RbUF6 in R-3 / SevenNet-0 (machine-learned potential) / elastic constant C44: 3.62 GPa / Poisson's ratio (Hill average): 0.292 / longitudinal speed of sound in a polycrystal: 2.082 km/s / transverse speed of sound in a polycrystal: 1.129 km/s / elastic Debye temperature: 139.9 K
HgMg3S4 in R3m / PET-OMat-S (machine-learned potential) / elastic constant C44: 16.45 GPa / Poisson's ratio (Hill average): 0.347 / longitudinal speed of sound in a polycrystal: 4.729 km/s / transverse speed of sound in a polycrystal: 2.291 km/s / elastic Debye temperature: 265.6 K
C5GeSi4 in P3m1 / PET-MAD-S 1.6 (machine-learned potential) / elastic constant C44: 147.4 GPa / Poisson's ratio (Hill average): 0.172 / Vickers hardness (empirical estimate): 25.77 GPa / longitudinal speed of sound in a polycrystal: 10.63 km/s / transverse speed of sound in a polycrystal: 6.691 km/s / elastic Debye temperature: 996.0 K
B5Bi2PSb2 in I-4m2 / PET-OMAD-S (machine-learned potential) / elastic constant C44: 75.88 GPa / Poisson's ratio (Hill average): 0.226 / longitudinal speed of sound in a polycrystal: 5.085 km/s / transverse speed of sound in a polycrystal: 3.026 km/s / elastic Debye temperature: 386.0 K
BaPdAs in P-6m2 / PET-MAD-S 1.6 (machine-learned potential) / elastic constant C44: 25.82 GPa / Poisson's ratio (Hill average): 0.326 / longitudinal speed of sound in a polycrystal: 3.779 km/s / transverse speed of sound in a polycrystal: 1.921 km/s / elastic Debye temperature: 215.9 K
As4BGaIn2 in I-42m / MACE-MPA-0 (machine-learned potential) / elastic constant C44: 34.11 GPa / Poisson's ratio (Hill average): 0.312 / Vickers hardness (empirical estimate): 4.054 GPa / longitudinal speed of sound in a polycrystal: 4.309 km/s / transverse speed of sound in a polycrystal: 2.251 km/s / elastic Debye temperature: 260.3 K
CoFe4Ni3 in P4mm / MACE-MPA-0 (machine-learned potential) / elastic constant C44: 111.5 GPa / Poisson's ratio (Hill average): 0.351 / longitudinal speed of sound in a polycrystal: 5.531 km/s / transverse speed of sound in a polycrystal: 2.651 km/s / elastic Debye temperature: 393.0 K
Al6As7B in R3m / MACE-MPA-0 (machine-learned potential) / elastic constant C44: 29.81 GPa / Poisson's ratio (Hill average): 0.319 / Vickers hardness (empirical estimate): 5.158 GPa / longitudinal speed of sound in a polycrystal: 5.878 km/s / transverse speed of sound in a polycrystal: 3.028 km/s / elastic Debye temperature: 359.2 K
Mn5SeTe4 in I-4m2 / r2SCAN (remark: not the ground state) / elastic constant C44: 17.72 GPa / largest spin moment on one atom: 4.636 μB / Poisson's ratio (Hill average): 0.369 / longitudinal speed of sound in a polycrystal: 3.665 km/s / transverse speed of sound in a polycrystal: 1.669 km/s / elastic Debye temperature: 178.2 K
AsBa2GePd6 in R-3m / PET-OMat-S (machine-learned potential) / elastic constant C44: 19.41 GPa / Poisson's ratio (Hill average): 0.376 / longitudinal speed of sound in a polycrystal: 3.739 km/s / transverse speed of sound in a polycrystal: 1.668 km/s / elastic Debye temperature: 198.7 K
LaEuMn2O6 in P4/mmm / PET-OMat-S (machine-learned potential) / elastic constant C44: 88.49 GPa / Poisson's ratio (Hill average): 0.273 / longitudinal speed of sound in a polycrystal: 6.285 km/s / transverse speed of sound in a polycrystal: 3.514 km/s / elastic Debye temperature: 509.3 K
PV in I41md / PBEsol / elastic constant C44: 128.4 GPa / Poisson's ratio (Hill average): 0.241 / longitudinal speed of sound in a polycrystal: 8.217 km/s / transverse speed of sound in a polycrystal: 4.799 km/s / elastic Debye temperature: 676.3 K
CGaMnZr in P-6m2 / PET-OMat-S (machine-learned potential) / elastic constant C44: 91.43 GPa / Poisson's ratio (Hill average): 0.258 / longitudinal speed of sound in a polycrystal: 5.928 km/s / transverse speed of sound in a polycrystal: 3.385 km/s / elastic Debye temperature: 465.0 K
CoPd2PtNi4 in P4/mmm / SevenNet-l3i5 (machine-learned potential) / elastic constant C44: 104.7 GPa / Poisson's ratio (Hill average): 0.348 / longitudinal speed of sound in a polycrystal: 5.109 km/s / transverse speed of sound in a polycrystal: 2.469 km/s / elastic Debye temperature: 353.5 K
Au4LaPb3 in P4/mmm / r2SCAN / elastic constant C44: 8.74 GPa / Poisson's ratio (Hill average): 0.400 / longitudinal speed of sound in a polycrystal: 2.553 km/s / transverse speed of sound in a polycrystal: 1.041 km/s / elastic Debye temperature: 118.9 K
Fe5Ga2Sn in I4/mmm / MACE-MPA-0 (machine-learned potential) (remark: doubtful: it relaxed to a cell whose proportions differ from the given one's by over 8%) / elastic constant C44: 88.64 GPa / Poisson's ratio (Hill average): 0.380 / longitudinal speed of sound in a polycrystal: 4.702 km/s / transverse speed of sound in a polycrystal: 2.066 km/s / elastic Debye temperature: 293.5 K
Al2O6Te in P-31m / PET-OMat-S+D3(BJ) (machine-learned potential) / elastic constant C44: 204.1 GPa / Poisson's ratio (Hill average): 0.208 / longitudinal speed of sound in a polycrystal: 9.038 km/s / transverse speed of sound in a polycrystal: 5.488 km/s / elastic Debye temperature: 854.9 K
CaFeGe2Ir in I-4m2 / SevenNet-l3i5 (machine-learned potential) / elastic constant C44: 40.20 GPa / Poisson's ratio (Hill average): 0.318 / longitudinal speed of sound in a polycrystal: 4.122 km/s / transverse speed of sound in a polycrystal: 2.128 km/s / elastic Debye temperature: 272.5 K
Cl3Sc in P63/m / SevenNet-l3i5 (machine-learned potential) (remark: doubtful: it relaxed to a cell whose proportions differ from the given one's by over 8%) / elastic constant C44: 1.08 GPa / Poisson's ratio (Hill average): 0.259
Co5FeZn2 in I4/mmm / MACE-MPA-0 (machine-learned potential) / elastic constant C44: 128.4 GPa / Poisson's ratio (Hill average): 0.328 / longitudinal speed of sound in a polycrystal: 5.611 km/s / transverse speed of sound in a polycrystal: 2.841 km/s / elastic Debye temperature: 416.4 K
HfCo4Al5 in P4/mmm / MACE-MPA-0 (machine-learned potential) / elastic constant C44: 130.8 GPa / Poisson's ratio (Hill average): 0.254 / longitudinal speed of sound in a polycrystal: 6.597 km/s / transverse speed of sound in a polycrystal: 3.788 km/s / elastic Debye temperature: 535.3 K
Ag3C6CdKN6 in P312 / MACE-MPA-0 (machine-learned potential) (remark: doubtful: it relaxed to a cell whose proportions differ from the given one's by over 8%) / elastic constant C44: 9.80 GPa / Poisson's ratio (Hill average): 0.380 / longitudinal speed of sound in a polycrystal: 3.520 km/s / transverse speed of sound in a polycrystal: 1.548 km/s / elastic Debye temperature: 186.7 K
FNiO3Sr2 in P4/nmm / PET-OMat-S (machine-learned potential) / elastic constant C44: 41.62 GPa / Poisson's ratio (Hill average): 0.285 / longitudinal speed of sound in a polycrystal: 5.452 km/s / transverse speed of sound in a polycrystal: 2.988 km/s / elastic Debye temperature: 411.8 K
Ag4FeSc5 in P4/mmm / PET-OMat-S (machine-learned potential) / elastic constant C44: 42.99 GPa / Poisson's ratio (Hill average): 0.327 / longitudinal speed of sound in a polycrystal: 4.556 km/s / transverse speed of sound in a polycrystal: 2.309 km/s / elastic Debye temperature: 287.7 K